DFT results

| crystal | symmetry | system | theory | result |
|---|---|---|---|---|
| GeSe2 | P4_12_12, tetragonal | sheared by +1.5% between the [100] and [001] axes | PET-OMat-S+D3(BJ) (machine-learned potential) | elastic strain energy 0.476 meV atom⁻¹; τ_shear 0.386 GPa |
| NbSe4Sn | - | sheet, in-plane strain: +3%, biaxial | PET-OMat-S (machine-learned potential) | elastic strain energy 14.31 meV atom⁻¹; average in-plane stress (tensile positive) 1.710 N/m |
| Y2Ni4AlGe3 | P-4m2 | +3% uniaxial strain along [100], other dimensions held | SevenNet-0 (machine-learned potential) | elastic strain energy 6.429 meV atom⁻¹; stress along the uniaxial loading direction (positive for tension) 4.205 GPa |
| TiCu5 | F-43m | +1.5% uniaxial strain along [110] | EAM (force field) | elastic strain energy 1.179 meV atom⁻¹; stress along the uniaxial loading direction (positive for tension) 1.838 GPa |